Computed values

Within RPBE//rev-vdW-DF2, the surface reaction SiH(CH3)2_ads → Si(CH3)2_ads + H_ads on single-crystal Mo(110) is found to have an activation energy (Ea) relative to the adsorbed reactant state of 0.16 eV.

MgAl2 [I41/amd] was studied in r2SCAN (remark: not checked against measurements), where its spin-summed Fermi surface area equals 40.2 Å⁻², its average carrier speed at the Fermi level equals 12.3 ×10⁵ m/s and its DOS at EF equals 0.385 states/(eV atom).

An O-site vacancy (VO) in o-HfO2 [Pca21, No. 29] (charge -1, spin 1/2, on the O site with 4 Hf at a mean 2.18 Å, about C1 symmetry, nucleus: O with 3 Hf at 2.01 to 2.18 Å, 2.18 Å from the atom with the most spin) was studied in HSE06 (remark: the electron may be partly the host's own), where its ¹⁷O principal hyperfine coupling constant (smallest in magnitude) equals -10.0 MHz, its intermediate-magnitude principal value of the ¹⁷O hyperfine tensor equals -10.2 MHz, its ¹⁷O A-tensor eigenvalue of largest magnitude equals -21.6 MHz and its core-polarisation term of the isotropic ¹⁷O HFCC equals 2.63 MHz.

Within B3LYP-D4/C-PCM, the second transition state in the aqueous cleavage of the Si-O bond of Si(CH3)3-OSi(CH3)2(OSi(CH3)3) by OH⁻ (3 further explicit waters, etchant at 1 mol/L, associative path; at this point: Si-O breaks) is found to have a Si–O(leaving group) distance of 2.394 Å and an abs(ν_imag) of 102 1/cm.